Simulation summary

[r2SCAN+D3(BJ)] P₄O₂S₂TeSe [No. 8]: density = 3.684 g/cm³, mean distance to the nearest neighbour = 1.980 Å, lattice constant a = 10.68 Å, lattice constant b = 3.800 Å, lattice constant c = 9.649 Å, β of the conventional cell = 100.9 °
[r2SCAN] La₂ScGa₂ [No. 71]: density = 5.646 g/cm³, mean distance to the nearest neighbour = 3.002 Å, lattice constant a = 4.555 Å, lattice constant b = 6.639 Å, lattice constant c = 8.991 Å, mean distance from the Ga site to its 3 nearest neighbours = 2.975 Å
[r2SCAN] ordered Cd₀.₄Mg₀.₆S₀.₄Te₀.₆ [No. 160]: density = 4.123 g/cm³, mean distance to the nearest neighbour = 2.654 Å, lattice constant a = 4.382 Å, lattice constant c = 54.11 Å, mean distance from the Mg site to its 4 nearest neighbours = 2.719 Å
[r2SCAN] ordered Sn₂.₅Ge₀.₅C₂ [No. 82]: density = 6.543 g/cm³, mean distance to the nearest neighbour = 2.241 Å, lattice constant a = 8.294 Å, lattice constant c = 5.270 Å, mean distance from the Sn site to its first shell of neighbours = 2.221 Å
[r2SCAN] ordered Mg₀.₅Zn₀.₅Se [No. 115], superlattice period 3 + 3: density = 4.213 g/cm³, mean distance to the nearest neighbour = 2.505 Å, lattice constant a = 4.091 Å, lattice constant c = 17.49 Å, mean distance from Zn to its 4 nearest neighbours = 2.470 Å, mean distance from Mg to its 4 nearest neighbours = 2.555 Å
[r2SCAN] VAl [No. 166]: density = 4.498 g/cm³, mean distance to the nearest neighbour = 2.726 Å, lattice constant a = 2.733 Å, lattice constant c = 13.34 Å, shortest distance from V to another atom = 2.726 Å
[PBEsol] RhSn [No. 194]: density = 9.800 g/cm³, mean distance to the nearest neighbour = 2.665 Å, lattice constant a = 3.906 Å, lattice constant c = 5.685 Å, mean distance from the Sn site to its 6 nearest neighbours = 2.665 Å
[r2SCAN] MgAu₂ZnIn [No. 156]: density = 10.21 g/cm³, mean distance to the nearest neighbour = 2.679 Å, lattice constant a = 4.547 Å, lattice constant c = 5.437 Å, mean distance from the In site to its 11 nearest neighbours = 3.024 Å
[r2SCAN] Ta₂TiB₆ [No. 191]: density = 9.828 g/cm³, mean distance to the nearest neighbour = 1.978 Å, lattice constant a = 5.324 Å, lattice constant c = 3.267 Å, mean distance from the Ti site to its 12 nearest neighbours = 2.402 Å
[r2SCAN] BeZn₃SeTe₃ [No. 160]: density = 5.368 g/cm³, mean distance to the nearest neighbour = 2.521 Å, lattice constant a = 4.178 Å, lattice constant c = 40.95 Å, mean distance from the Be site to its 4 nearest neighbours = 2.472 Å
[r2SCAN] Cu₃BiTe₄ [No. 139]: density = 7.738 g/cm³, mean distance to the nearest neighbour = 2.755 Å, lattice constant a = 5.886 Å, lattice constant c = 11.27 Å, mean distance from the Cu site to its 6 nearest neighbours = 2.882 Å
[r2SCAN] ZrAgGe₂ [No. 129]: density = 7.915 g/cm³, mean distance to the nearest neighbour = 2.759 Å, lattice constant a = 3.861 Å, lattice constant c = 9.690 Å, mean distance from the Ag site to its 8 nearest neighbours = 2.742 Å
[r2SCAN] NbGaCl6 [R-3]: density = 2.828 g/cm³, mean distance to the nearest neighbour = 2.443 Å, lattice constant a = 6.499 Å, lattice constant c = 18.07 Å, mean distance from the Cl site to its first shell of neighbours = 2.370 Å
[r2SCAN] W₂CrSi₂C₅ [No. 156]: density = 7.738 g/cm³, mean distance to the nearest neighbour = 1.931 Å, lattice constant a = 3.105 Å, lattice constant c = 13.77 Å, mean distance from the Cr site to its 4 nearest neighbours = 1.925 Å
[r2SCAN] Fr2SbIBr4 [I4mm]: density = 4.648 g/cm³, mean distance to the nearest neighbour = 3.071 Å, lattice constant a = 8.434 Å, lattice constant c = 10.19 Å, mean distance from the Sb site to its 5 nearest neighbours = 2.797 Å
[PBEsol] VSeTe [No. 12]: density = 6.411 g/cm³, mean distance to the nearest neighbour = 2.532 Å, lattice constant a = 14.39 Å, lattice constant b = 3.377 Å, lattice constant c = 5.882 Å, β of the conventional cell = 111.0 °
[r2SCAN] CuAlSiO₄ [No. 74]: density = 4.710 g/cm³, mean distance to the nearest neighbour = 1.754 Å, lattice constant a = 5.407 Å, lattice constant b = 5.989 Å, lattice constant c = 7.952 Å, mean distance from the Al site to its 6 nearest neighbours = 1.977 Å
[r2SCAN] Mo6As5P [P-62m]: density = 8.564 g/cm³, mean distance to the nearest neighbour = 2.508 Å, lattice constant a = 5.770 Å, lattice constant c = 6.598 Å, mean distance from P to its 6 nearest neighbours = 2.482 Å, mean distance from As to its 6 nearest neighbours = 2.545 Å
[r2SCAN] WRuSiGe₃ [No. 8]: density = 10.13 g/cm³, mean distance to the nearest neighbour = 2.597 Å, lattice constant a = 8.645 Å, lattice constant b = 3.357 Å, lattice constant c = 6.441 Å, β of the conventional cell = 111.5 °
[r2SCAN] KLi₆PO₆ [No. 166]: density = 2.866 g/cm³, mean distance to the nearest neighbour = 1.887 Å, lattice constant a = 7.857 Å, lattice constant c = 6.755 Å, mean distance from the P site to its 6 nearest neighbours = 1.767 Å
[r2SCAN] TiWIrAl₃ [No. 38]: density = 9.425 g/cm³, mean distance to the nearest neighbour = 2.623 Å, lattice constant a = 4.180 Å, lattice constant b = 3.496 Å, lattice constant c = 12.17 Å, mean distance from the Ir site to its 12 nearest neighbours = 2.761 Å
[r2SCAN] NaHgSbTe₄ [No. 82]: density = 5.013 g/cm³, mean distance to the nearest neighbour = 2.805 Å, lattice constant a = 7.196 Å, lattice constant c = 10.95 Å, mean distance from the Te site to its 3 nearest neighbours = 2.893 Å
[HSE06] ordered ZrTa₀.₅Nb₂.₅Se₆ [No. 1]: density = 6.150 g/cm³, mean distance to the nearest neighbour = 2.563 Å, lattice constant a = 8.141 Å, lattice constant b = 8.143 Å, lattice constant c = 8.145 Å, mean distance from the Se site to its first shell of neighbours = 2.661 Å
[r2SCAN] TaMoPt₂ [No. 47]: density = 17.71 g/cm³, mean distance to the nearest neighbour = 2.739 Å, lattice constant a = 2.762 Å, lattice constant b = 4.102 Å, lattice constant c = 5.519 Å, mean distance from the Pt site to its 12 nearest neighbours = 2.808 Å